At the r2SCAN level, RaAsH [R3m, no. 160] (remark: doubtful) shows a mean clamped-ion dielectric constant of 6.020 and an orientationally averaged refractive index in the long-wavelength limit of 2.454.